DFT-PBEsol gives the band of the rock of NH2 bonded to Si (4 modes per cell) at the reacting site after the step N-H* + SiMe3(NMe2) → N-SiMe3* + HNMe2 on a-Si3N4 with NH2 and NH surface densities of 4.3 and 4.3 nm⁻² (slab model with a cell area of 1.2 nm²) (remark: such values missed their lab check in r2SCAN+rVV10; one small patch, and a learned potential made the glass; the product may have lower forms) an intensity-weighted ⟨ν̃_harm⟩ of 909 1/cm. DFT-PBEsol predicts that the band of the antisymmetric deformation of CH3 bonded to Ir (mixed with the umbrella of CH3 bonded to N; antisymmetric deformation of CH3 bonded to Si; 2 modes per cell) at the reacting site after the step SiMe3* → SiMe2* + Me* (earlier: SiMe3(NMe2) dissociates at its bond to NMe2) on clean Ir(111) surface (slab model with a cell area of 1.0 nm²) (remark: such values missed their lab check in r2SCAN+rVV10; the product may have lower forms) has an intensity-weighted ⟨ν̃_harm⟩ of 1364 1/cm. r²SCAN+rVV10 gives the band of the skeletal bend at N bonded to two C and Hf (mixed with the skeletal bend at Hf bonded to three N and two O; the 2nd highest in wavenumber of 3 such; 2 modes per cell) at the reacting site after the step O-H* + Hf(NEt2)4 → O-Hf(NEt2)3* + HNEt2 on α-cristobalite SiO2(101) surface with 4.9 single silanol groups per nm² (slab model with a cell area of 1.6 nm²) (remark: such values missed their lab check in r2SCAN+rVV10; the product may have lower forms; less sure, as it couples to atoms that were held) an intensity-weighted ⟨ν̃_harm⟩ of 482 1/cm and a harmonic frequency of the deuterated isotopologue (D replacing H) of 433 1/cm. rev-vdW-DF2 predicts that the band of the antisymmetric C-H stretch of CH3 bonded to N (the lower in wavenumber of 2 such; one mode per cell) at the reacting site after the step SiMe3(NMe2) → SiMe3* + NMe2* on clean (-111) facet of m-ZrO2 (slab model with a cell area of 1.3 nm²) (remark: such values missed their lab check in r2SCAN+rVV10; the product may have lower forms) has a vibrational frequency in the harmonic approximation of 2912 1/cm. PBEsol at r²SCAN's lattice gives a pair made of a hydrogen interstitial and titanium on the hafnium site (H_i–Ti_Hf) in HfO2 (Pca21, orthorhombic) (charge +1, C1 symmetry, local vibrational mode: the highest of 3, mainly a stretch of O-H) (remark: rough, as the stretch pulls hard on its neighbours) a vibrational frequency in the harmonic approximation of 3223 1/cm. RPBE at r²SCAN's lattice predicts that Al on La's site next to Zr on La's site in hexagonal La2O3 (P-3m1) (charge -1, C1 symmetry, local vibrational mode: the highest of 4 found about its light atoms, mainly a stretch of O-Al) (remark: its lab check passed, but had no case like this) has a vibrational frequency in the harmonic approximation of 705 1/cm. r²SCAN+rVV10 predicts that a loss peak (mostly the rock of CH3 bonded to N) in the infrared difference spectrum (after less before, reacting groups only, field normal to the surface, 20 cm-1 line width) of the step NMe2* → MeN=CH2* + H* (earlier: NMe2 is adsorbed alone) on clean Ru(0001) surface (slab model with a cell area of 1.0 nm²) (remark: such values missed their lab check in r2SCAN+rVV10; the product may have lower forms) has a vibrational frequency in the harmonic approximation of 1207 1/cm. rev-vdW-DF2 predicts that the band of the wag of NH2 bonded to Si (4 modes per cell) at the reacting site before the step N-H* + MoO2Cl2 → N-MoO2Cl* + HCl on Si(100)-(2×1), with one NH2 and one H on each dimer, and every NH2 on the same side of the row (1.2 nm² cell) has an intensity-weighted ⟨ν̃_harm⟩ of 523 1/cm. DFT-PBEsol predicts that the band of the symmetric Ge-H stretch of GeH3 bonded to Ge (one mode per cell) at the reacting site after the step GeH4(g) → GeH3* + H* (at the two atoms of one dimer (bare Ge and bare Ge)) on bare Ge(001)-2×1 (slab model with a cell area of 2.6 nm²) (remark: the product may have lower forms) has a vibrational frequency in the harmonic approximation of 2057 1/cm. RPBE at r²SCAN's lattice gives Mo on In's site next to N on O's site in bixbyite In2O3 (Ia-3) (charge +2, C1 symmetry, local vibrational mode: the 3rd highest of 4 found about its light atoms, mostly of atoms other than the defect's N, in a phonon gap) (remark: its lab check passed, but had no case like this) a vibrational frequency in the harmonic approximation of 280 1/cm. DFT-r2SCAN gives sodium on the gallium site (Na_Ga) in alpha-GaN (charge 0, Cs but nearly C3v symmetry, local vibrational mode: the 2nd highest of 4, mainly a stretch of N-Na, in a phonon gap) (remark: its lab check passed, but had no case like this; a nearby empty level may soften the modes too much) a vibrational frequency in the harmonic approximation of 492 1/cm and a harmonic vibrational frequency with one ¹⁴N atom 2.21 Å from the defect's Na replaced by ¹⁵N of 481 1/cm. rev-vdW-DF2 gives the band of the bend of OH bonded to two Al and Hf (the higher in wavenumber of 2 such; 2 modes per cell) at the reacting site before the step O-H* + O-Hf(OH)3* → (O)2Hf(OH)2* + H2O (earlier: HfCl4 binds at O-H and loses Cl as HCl, then H2O replaces the grafted group's Cl with OH, releasing HCl (three times)) on OH-terminated α-Al2O3(0001) with 15.3 bridging OH nm⁻² (slab model with a cell area of 1.4 nm²) (remark: such values missed their lab check in r2SCAN+rVV10) an intensity-weighted ⟨ν̃_harm⟩ of 1075 1/cm. rev-vdW-DF2 predicts that the band of the O-H stretch of hydrogen-bonded OH bonded to Ga and In (one mode per cell) at the reacting site after the step O-GaMe2* + H2O → O-GaMe(OH)* + CH4 (earlier: GaMe3 binds at O-H and loses Me as CH4) on a-InGaZnO4 with 6.9 surface OH sites per nm² (slab model with a cell area of 1.2 nm²) (remark: such values missed their lab check in r2SCAN+rVV10; one small patch, and a learned potential made the glass; the product may have lower forms) has a vibrational frequency in the harmonic approximation of 3306 1/cm. DFT-r2SCAN predicts that B on Ge's site next to P on Ge's site in zinc-blende SiGe (F-43m) (an ordered alloy, charge 0, Cs symmetry, local vibrational mode: the 4th highest of 10, mostly of atoms other than the defect's B and P) has a vibrational frequency in the harmonic approximation of 421 1/cm. r²SCAN+rVV10 predicts that the band of the symmetric C-H stretch of CH3 bonded to Si (3 modes per cell) at the reacting site after the step O-H* + SiMe3(NMe2) → O-SiMe3* + HNMe2 on AlN(10-10) slab with a single H adsorbed on every top-layer N and a single OH on every top-layer Al (slab model with a cell area of 0.9 nm²) (remark: the product may have lower forms) has an intensity-weighted ⟨ν̃_harm⟩ of 3002 1/cm, a Morse estimate of the anharmonic vibrational wave number of 2874 1/cm and a harmonic frequency of the deuterated isotopologue (D replacing H) of 2157 1/cm. DFT-HSE06 gives a pair made of a hydrogen interstitial and niobium on the tungsten site (H_i–Nb_W) in 2H-WSe2 (2H polytype, at the measured lattice, charge 0, C2v symmetry, local vibrational mode: the 3rd highest of 4) a vibrational frequency in the harmonic approximation of 781 1/cm. r²SCAN+rVV10 gives the band of the symmetric stretch of H bonded to B and Mo (mixed with the antisymmetric Mo-B stretch of B bonded to four Mo; antisymmetric stretch of H bonded to B and Mo; the 3rd highest in wavenumber of 3 such; one mode per cell) at the reacting site after the step BH3 → BH2* + H* on bare Mo(110) (1.1 nm² cell) (remark: such values missed their lab check in r2SCAN+rVV10; the product may have lower forms) a vibrational frequency in the harmonic approximation of 671 1/cm and a harmonic frequency of the deuterated isotopologue (D replacing H) of 552 1/cm. DFT-r2SCAN predicts that a pair made of silicon on the aluminum site and nitrogen on the oxygen site (Si_Al–N_O) in rhombohedral perovskite AlLaO3 (charge 0, C1 symmetry, local vibrational mode: the only one, mainly a stretch of Si-N) (remark: its lab check passed, but had no case like this) has a vibrational frequency in the harmonic approximation of 855 1/cm, an ω_harm (defect ²⁸Si → ³⁰Si) of 853 1/cm and a harmonic vibrational frequency with the defect's ¹⁴N replaced by ¹⁵N of 834 1/cm.